DFT-HSE06 predicts that a Ga_Pb center in rock-salt PbSe has a distance from the Ga atom to its nearest neighbour, Se (charge +1) of 2.44 Å and a displacement of the Ga atom from the lattice site (charge +1) of 0.70 Å.